DFT results

| Crystal | Symmetry | Case | Method | Remark | Result |
|---|---|---|---|---|---|
| a free-standing (-101) film of 3 cation layers cut from monoclinic (P21/c) HfO2 | - | bare | HSE06 on r²SCAN+rVV10 geometries | not checked against measurements; the film left that phase as it relaxed, and what it became depends on the search; the k-mesh can miss a band edge | ionisation energy (mean of both faces) 7.95 eV; electron affinity (mean of both faces) 2.32 eV; calculated band gap (counting any surface states) 5.62 eV |
| amorphous TiO₂ with 4.1×10¹⁴ OH/cm² | - | bis(cyclopentadienyl)dihydridomolybdenum adsorbed, 1.46 nm² of surface per supercell | r²SCAN+rVV10 | one patch of a glass that a learned potential made | change in the cell's dipole moment on adsorption (positive if its positive end points outward) 0.53 e Å; zero-point correction to the adsorption energy 0.04 eV; harmonic entropy of adsorption (250 °C, 1 bar) -178 J/(mol K) |
| MoSi₂ (molybdenum disilicide) | I4/mmm, tetragonal | In_Si center | DFT-r2SCAN | not checked against measurements | formation energy relative to that of In's most stable site (extreme Mo-rich limit, where a native defect costs no energy) 0.00 eV; formation energy relative to that of In's most stable site (extreme Si-rich limit, where a native defect costs no energy) 1.87 eV; formation energy relative to that of In's most stable site (chemical potentials midway between their two extremes) 0.00 eV |
| a-SiO₂ surface at a coverage of 4.1 OH/nm² | - | band of the twist of CH2 bonded to C and Si (mixed with the rock of CH3 bonded to C; the higher in wavenumber of 2 such; one mode per cell) at the reacting site after the step O-H* + Si(nPr)Cl3 → O-Si(nPr)Cl2* + HCl, computational cell 1.5 nm² in area | r²SCAN+rVV10 | one small patch, and a learned potential made the glass; the product may have lower forms | share of the named motion in the band 36 % |
| gaseous SiMe(NMe2)2 | - | name: bis(dimethylamido)(methyl)silicon | ωB97M-V//ωB97X-D3(BJ) | - | change in the cation's energy on relaxing from the neutral's geometry -1.38 eV; change in the anion's energy on relaxing from the neutral's geometry -0.73 eV |
| CO adsorbed on Al-terminated θ-CuAl2(001) | - | - | rev-vdW-DF2 | this method missed its lab check on binding energies | harmonic free energy of adsorption at 10 Pa (200 °C) 0.41 eV; harmonic free energy of adsorption at 10 Pa (300 °C) 0.66 eV; harmonic free energy of adsorption at 10 Pa (400 °C) 0.91 eV |
| gas-phase reaction SiH3OCH(CH3)2 → CH3CHCH2 + SiH3OH | - | - | transition-state theory on CCSD(T)//PBE0-D3(BJ) with Lindemann falloff | the same calculation in ωB97M-V missed its lab check on main-group rates | log10 of the rate constant in s⁻¹ (300 °C, in 100 Pa of N2) -10.0 |
| amorphous InGaZnO4 of low density (5.24 g/cm³) | - | O atom (bonded to 1 In, 1 Ga and 1 Zn; to 2 In, 1 Ga and 1 Zn without the defect; 2.74 Å from the defect) at an O vacancy holding one H (charge +1; as H on metal; the missing O was bonded to 1 In, 2 Ga and 1 Zn; nearest metals Ga at 2.0 Å, Ga at 2.0 Å, Zn at 2.1 Å, In at 2.4 Å and Zn at 3.7 Å) | DFT-r2SCAN | not checked against measurements; a learned potential made the glass; the structure isn't a minimum in HSE06; without the cell's charged background, about 0.2 eV higher per unit of positive charge; with the core hole its sign may differ | initial-state O 1s binding-energy shift (relative to its element's mean in the defect-free film) 0.12 eV; initial-state O 1s binding-energy shift (relative to the same atom without the defect) 0.15 eV |
| Hf₀.₅Zr₀.₅O₂:Gd (Pca2₁, 6.25% cation-site substitution, 1.56% of O sites vacant for charge balance) | - | uniform cation-plane-crossing switching path through Pbcm (oxygen crosses), (111) film, ε_biax = -3%, one quasirandom Hf₁₅Zr₁₅Gd₂O₆₃ cell | r²SCAN+rVV10 | this method missed its lab check; real films switch at far lower fields | intrinsic coercive field from the path's steepest slope (forward) 13.4 MV/cm; intrinsic coercive field from the path's steepest slope (backward) 13.1 MV/cm |
| Ba₂Pd₅Ge₄ | Cmce, orthorhombic | geometry optimized at the r²SCAN level, axis convention c < a < b | PBEsol + Boltzmann transport with a constant mean free path | the same calculation in r2SCAN missed its lab check; so anisotropic that a polycrystal's value can lie far from the mean | ordinary weak-field Hall coefficient at 295 K (negative if electron-like) (field along a) -0.903 ×10⁻¹⁰ m³/C; ordinary weak-field Hall coefficient at 295 K (negative if electron-like) (field along b) 4.41 ×10⁻¹⁰ m³/C; ordinary weak-field Hall coefficient at 295 K (negative if electron-like) (field along c) 1.78 ×10⁻¹⁰ m³/C; ordinary weak-field Hall coefficient at 295 K (negative if electron-like) (averaged over directions) 1.76 ×10⁻¹⁰ m³/C |
| fourth transition state in the aqueous cleavage of the Si-Si bond of SiH2(SiH3)-SiH3 (a cluster model of silicon) by F⁻ | - | 1 further explicit water, etchant at 1 mol/L, associative path; at this point: H transfer | ωB97M-V/SMD//B3LYP-D4 | - | intrinsic atomic orbital charge on the central Si 0.90 e; intrinsic atomic orbital charge on the leaving Si -0.08 e |
| HfO₂ (polar orthorhombic, Pca2_1) co-doped with Gd on 12.5% and Ti on 6.25% of cation sites, with charge-compensating vacancies on 3.12% of the O sublattice | - | 0 GPa, Hf₂₆Gd₄Ti₂O₆₂ quasirandom supercell, single configuration, single domain, 1-axis on the long axis, 3-axis on the polarization vector as defined from cubic fluorite | r²SCAN+rVV10 | not checked against measurements; the polar phase is strongly distorted | piezoelectric constant d33 -1.2 pm/V; piezoelectric constant d31 -1.1 pm/V; piezoelectric constant d32 -0.7 pm/V; piezoelectric constant d15 0.6 pm/V; piezoelectric constant d24 8.5 pm/V; piezoelectric constant d33,f of a clamped film (along c) -1.75 pm/V |
| single Se-for-W substitution in a freestanding 2H-WSe₂ monolayer strained in plane to ε_xx = ε_yy = +4% | - | - | r²SCAN+rVV10 | - | most stable charge with Fermi level in mid gap 0.00 e |
| gas-phase reaction GeCl2(OH2) → GeCl2 + H2O | - | - | ωB97M-V//PBE0-D3(BJ) | not checked against measurements | bond dissociation enthalpy at 298 K 54.6 kJ/mol; Gibbs energy of reaction at 298 K and 1 bar 15 kJ/mol; Gibbs energy of reaction at 500 K and 1 bar -11 kJ/mol; Gibbs energy of reaction at 700 K and 1 bar -37 kJ/mol |
| C (carbon) | Fd3̄m, cubic | cleavage along the (100) plane, cleaved between layers 0.89 Å apart, reconstructed surface cell 2.52 × 5.03 Å | PBEsol on rescaled r²SCAN geometries | not checked against measurements; may be of another magnetic state | relaxed work of separation (both faces together, for the lowest structure found in r2SCAN) 10.26 J/m² |
| amorphous In-Zn-O with In:Zn = 2:1 | - | O atom (bonded to 3 In and 1 Zn at 1.97 to 2.18 Å), pristine, quenched model 1 | LAK on r²SCAN geometries | such values missed their lab check; a learned potential made the glass | quadrupole coupling C_Q of ¹⁷O -1.30 MHz |
| reaction Rh(acac)* + H* → Rh* + Hacac* on Al/Rh-terminated RhAl(110) | - | Hacac: acetylacetone (enol), acac: acetylacetonate | RPBE//rev-vdW-DF2 | this method puts whole depositions too far uphill | reaction energy (each species adsorbed separately) 0.86 eV |
| gas-phase reaction Mn2(CO)10 → 2 Mn(CO)5 | - | - | a collision-limit estimate on r²SCAN-D4//PBE0-D3(BJ) | not checked against measurements; the dimer is a loose pair | log10 of an upper bound on the high-pressure rate constant in s⁻¹ (200 °C) 3.5; log10 of an upper bound on the high-pressure rate constant in s⁻¹ (300 °C) 6.6; log10 of an upper bound on the high-pressure rate constant in s⁻¹ (400 °C) 8.7 |
| HfO₂ with an interfacial layer of SiO₂ on Si₀.₇₅Ge₀.₂₅(001) strained to match silicon | - | O atom (bonded to 1 Si at 1.66 Å and 1 P at 1.66 Å with an angle of 152°; bonded to the added P; 0.1 Å into the Si0.75Ge0.25 from the Si0.75Ge0.25/SiO2 interface at the channel's upper face) at a Si dangling bond (backed by one Ge, one O and one Si) with P in place of the Si (charge 0; 0.5 Å into the Si0.75Ge0.25 from the Si0.75Ge0.25/SiO2 interface at the channel's upper face) in a stack | HSE06 ΔSCF | atoms' shifts narrowly missed their lab check; one small model of the interface; the alloy is an ordered stand-in; includes this model's interface dipole | core-level O 1s binding-energy shift (relative to the mean line inside the amorphous SiO2 on the channel's upper face without the defect) -0.93 eV |
| NiSi (nickel monosilicide) | Pnma, orthorhombic | unsupported (010) film with a thickness of 0.17 nm, made, 1-atom-thick layer | PBEsol on rescaled r²SCAN geometries | as cut, the layer is separate chains rather than a bonded sheet; partly reconstructed from the ideal cut | density of states at the Fermi level 0.609 states/(eV atom) |
| the reaction CH2CO* → CH2* + CO* on Ni(111) | - | - | r²SCAN+rVV10//rev-vdW-DF2 | the same calculation in rev-vdW-DF2 missed its lab check | activation barrier from the adsorbed reactant 0.43 eV; energy of the transition state relative to the gas-phase reactant -1.22 eV |
| zinc blende GaN doped with 41.7% Lu on the cation sites | - | fully relaxed, single Ga₂₈Lu₂₀N₄₈ SQS | DFT-r2SCAN | not checked against measurements | lattice constant a 4.752 Å |
| dissociation of adsorbed CH₃CHCH into adsorbed CH₃CCH and H on Ru(101̄1) | - | - | r²SCAN+rVV10//rev-vdW-DF2 | the same calculation in rev-vdW-DF2 missed its lab check | activation barrier from the adsorbed reactant 0.18 eV |
| polar orthorhombic Hf₀.₅Zr₀.₅O₂ with Si substituting for 6.25% of the cations | - | uniform cation-plane-crossing switching path through Pbcm (oxygen crosses), (111) film, ε_biax = -1%, one quasirandom Hf₁₅Zr₁₅Si₂O₆₄ cell | DFT-r2SCAN | the same calculation in r2SCAN+rVV10 missed its lab check; real films switch at far lower fields | intrinsic coercive field from the path's steepest slope (forward) 20.3 MV/cm; intrinsic coercive field from the path's steepest slope (backward) 21.1 MV/cm |
| monolayer of MoS2 | - | one impact of a neutral 25 eV H atom, incident along the normal, on a line that passes 1.44 Å from S at the top and 1.89 Å from S at the top, slab at 0 K, depths below the host's highest atom, negative above it | r²SCAN molecular dynamics | one trajectory, not a mean | kinetic energy of the slab (at 5.6 fs) 0.01 eV; kinetic energy of the slab (at 6.1 fs) 0.01 eV; kinetic energy of the slab (at 7.4 fs) 0.02 eV; kinetic energy of the slab (at 9.3 fs) 0.03 eV; kinetic energy of the slab (at 10.2 fs) 0.03 eV; kinetic energy of the slab (at 12 fs) 0.02 eV |
| the gas-phase dissociative ionization e⁻ + HfF(OH)2 → HfF(OH) + OH⁺ + 2 e⁻ | - | - | PBE0-D3(BJ)//ωB97X-D3(BJ) | not checked against measurements | thermochemical threshold energy at 0 K 18.43 eV |
| face-centered cubic rhodium | - | relaxed using the r2SCAN functional | PBEsol + Boltzmann transport with a constant relaxation time | the same calculation in r2SCAN missed its lab check on Hall coefficients for a constant mean free path | ordinary weak-field Hall coefficient at 295 K (negative if electron-like) 0.625 ×10⁻¹⁰ m³/C |
| Al(acac)3 adsorbed on hydroxylated α-Al2O3(0001), with 15.3 bridging OH per nm² | - | coverage 0.73 per nm², intact | r²SCAN+rVV10 | not checked against measurements | adsorption energy (negative if bound) -1.01 eV |
| CH₂C(CH₂)N on Si-terminated CoSi₂(111) | - | - | rev-vdW-DF2 | - | net Bader charge on the adsorbate -1.81 e; work function change on adsorption (one adsorbate per 1.12 nm²) -0.57 eV; highest harmonic wavenumber of the adsorbate 3052 cm-1 |
| SiI₂(ads) → SiI(ads) + I(ads) on TiSi₂(111) (C54 phase, Si termination, Si precoverage 17.6 nm⁻²) | - | slab area 1.36 × 10⁻¹⁴ cm² per cell | RPBE//rev-vdW-DF2 | the layer has a lower arrangement that the search missed; the surface itself rearranges; the layer rearranges into a lower form than its reference; the search may have missed a lower arrangement of the layer; the clean surface's value is doubtful | energy of the transition state less that on the clean surface, both relative to the gas -0.58 eV |
| gaseous Hf(NEtMe)2 | - | name: bis(ethylmethylamido)hafnium | B2GP-PLYP-D3(BJ)//ωB97X-D3(BJ) | not checked against measurements | vertical ionization energy 5.90 eV; adiabatic ionization energy (the cation is rearranged) 5.25 eV |
| c-boron phosphide | - | O_P center, defects of charge +1 at 1 × 10²⁰ cm⁻³, no scattering by free electrons or holes | PBEsol (partly with r²SCAN force constants) + T-matrix and Boltzmann transport | the same calculation in r2SCAN missed its lab check on dopants that give free carriers | mean phonon-defect scattering rate from the mass change alone (1.5 THz) 0.0087 ns⁻¹; mean phonon-defect scattering rate from the mass change alone (2 THz) 0.028 ns⁻¹; mean phonon-defect scattering rate from the mass change alone (3 THz) 0.14 ns⁻¹; mean phonon-defect scattering rate from the mass change alone (4 THz) 0.47 ns⁻¹; mean phonon-defect scattering rate from the mass change alone (6 THz) 3.1 ns⁻¹; mean phonon-defect scattering rate from the mass change alone (8 THz) 14 ns⁻¹ |